With r2SCAN+rVV10, we obtain for the (011̄2) face of trigonal Pa₂N₂Te (P3̄m1) a surface energy of 1.3 J/m².